compound  functional  remark  surface migration energy by the hopping mechanism, easiest direction [eV]
a single P adatom on W(110)  r2SCAN+rVV10  this method missed its lab check on barriers  0.924